{"compound": "tetragonal lanthanum oxyfluoride", "method": "DFT-PBE", "remark": "doubtful", "birefringence (extraordinary less ordinary index)": -0.097}
{"compound": "zinc blende indium(III) phosphide", "space_group": "F-43m", "method": "DFT (LDA)", "birefringence (extraordinary less ordinary index)": 0.000}